When the recoil ejection of Ag from the surface of Ag(100) without adsorbates (kick along the outward normal to the Ag atom, which has 8 Ag-Ag bonds to the surface and is outermost, 1.33 nm² cell at 0 K, one trajectory after a recoil of 3.781 eV) is calculated with r²SCAN molecular dynamics, the force pulling the Ag atom back toward the surface at 22.18 fs is 0.93 eV/Å, the force pulling the Ag atom back toward the surface at 40.82 fs is 1.11 eV/Å, the force pulling the Ag atom back toward the surface at 65.33 fs is 1.19 eV/Å, the force pulling the Ag atom back toward the surface at 93.27 fs is 1.13 eV/Å, the force pulling the Ag atom back toward the surface at 120.41 fs is 0.99 eV/Å and the force pulling the Ag atom back toward the surface at 156.38 fs is 0.81 eV/Å.